First-principles data

formula & symmetry & method & lead of parallel spins over the best other order [meV per magnetic atom] \\
\hline
NaCu$_{6}$O$_{8}$ & Fm$\bar{3}$m & r2SCAN meta-GGA & 5 \\
NaIrO3 & R-3 & r2SCAN meta-GGA & -15.6 \\
GeMoO$_{4}$ & Cmmm & r²SCAN+U & -159 \\
K$_{4}$PtO$_{5}$ & C2 & r2SCAN meta-GGA & -5 \\